Calculated properties

transition-state theory on rev-vdW-DF2//r2SCAN+rVV10 (no better than guessing on published processes) run on amorphous Si3N4 (4.3 NH2 and 4.3 NH per nm²) relative to amorphous SiO2 (4.1 OH per nm²), initial uptake of MoCl5 after the inhibitor trimethoxy(propyl)silane (100 Pa; a layer with a one-molecule gap in each cell wherever it stays), gas-phase precursor at a pressure of 10 Pa (remark: this method missed its lab check on sticking probabilities; first steps on ideal surfaces, not a film's selectivity; one patch of a glass that a learned potential made; the slab has a lower form; this approach missed its lab check on selectivity; uptake on Si3N4 may be too high; uptake on SiO2 may be too low) finished: log10 of the uptake rate on Si3N4 over that on SiO2 (250 °C) = 2.0, log10 of the uptake rate on Si3N4 over that on SiO2 (400 °C) = 2.0
PBE0-D3(BJ) run on gas-phase reaction SiH2(NHtBu)2 + NH3 → SiH(NH2)(NHtBu)2 + H2 finished: reaction enthalpy at 298 K = -51.2 kJ/mol, reaction entropy at 298 K and 1 bar = -37 J/(mol K)
r2SCAN+rVV10 run on lone H2O molecule on a substrate-free, pristine SiO2 sheet with the hexagonal bilayer structure, physically adsorbed finished: distance of its centre of mass from the sheet's mid-plane = 3.97 Å, angle between the line from the molecule's O to the mean of its H and the normal that points away from the sheet = 115 degrees, Bader charge of the molecule = -0.01 e, shortest distance from the molecule's H to the sheet's O = 2.29 Å, shortest distance from the molecule's H to the sheet's Si = 3.11 Å, longest O-H bond length in the molecule = 0.965 Å
harmonic transition-state theory on optB88-vdW//rev-vdW-DF2 run on the reaction Mo(N(CH3)2)4* → Mo(N(CH3)2)3* + N(CH3)2* on Mo(110) precovered with 4.6 H per nm², 1.75 nm² cell (remark: the same calculation in rev-vdW-DF2 missed its lab check on clean surfaces' barriers; may be too fast, as any rise to the separated fragments isn't counted) finished: log10 of the forward rate constant in s⁻¹ (200 °C) = 12.7, log10 of the forward rate constant in s⁻¹ (300 °C) = 12.7, log10 of the forward rate constant in s⁻¹ (400 °C) = 12.6, log10 of the reaction probability per collision from the gas (300 °C, if the layer doesn't block it) = 0.0
transition-state theory on PBEsol with r2SCAN+rVV10's prefactor run on a single Au adatom on bare AlN(10-10) (remark: the same calculation in r2SCAN+rVV10 missed its lab check on barriers) finished: rate per path of hopping in the easiest direction (25 °C) = 480000 s⁻¹, rate per path of hopping in the easiest direction (100 °C) = 1.2e+07 s⁻¹, rate per path of hopping in the easiest direction (250 °C) = 4.5e+08 s⁻¹, rate per path of hopping in the easiest direction (400 °C) = 3.4e+09 s⁻¹
PBEsol ΔSCF on r2SCAN+rVV10 geometries run on gaseous carbon monoxide (CO), O atom (bonded to C), isolated molecule finished: core-level O 1s binding energy (from the vacuum level, calibrated to one measured line) = 542.74 eV, core-level O 1s binding-energy shift (relative to O bonded to 2 H in gaseous H2O) = 2.84 eV
r2SCAN+rVV10//rev-vdW-DF2 run on reaction Ti(N(CH3)2)Cp(NH)* → TiCp(NH)* + N(CH3)2* on N/Ti-terminated TiN(100) (remark: the same calculation in rev-vdW-DF2 missed its lab check) finished: activation barrier from the adsorbed reactant = 1.87 eV
scalar-relativistic ωB97M-V run on an isolated pair of neutral K and Y atoms, lowest electronic state found, relative to the separate atoms (remark: not checked against measurements) finished: interaction energy (1.2 Å apart) = 66.58 eV, interaction energy (1.3 Å apart) = 46.84 eV, interaction energy (1.4 Å apart) = 33.33 eV, interaction energy (1.5 Å apart) = 23.87 eV, interaction energy (1.6 Å apart) = 17.18 eV, interaction energy (1.8 Å apart) = 8.863 eV